DFT-r2SCAN run on Er3Pd8Sb4 in Fm-3m, cubic finished: enthalpy of formation = -0.9 eV atom⁻¹
DFT-r2SCAN run on AgBaTe2 in P4/nmm, tetragonal finished: cell volume per atom = 32 Å³ per atom